Simulation summary

Sr2Ag4SbAs3 (space group C222, #21), Sn replacing As (Sn_As) (8-fold site), 1 in 9
functional: DFT (r2SCAN)
DOS within ~0.4 eV of EF: 0.253 states/eV per atom